| crystal | space group | system | functional | result |
|---|---|---|---|---|
| Ni2CoSr(11-20) slab | R-3m | 4.0 Å film | LDA | work function Φ 3.70 eV |
| TaSe2 | Cm | - | r²SCAN+rVV10 | D(E) averaged from about 0.4 eV below to about 0.4 eV above E_F 0.535 states/eV per atom |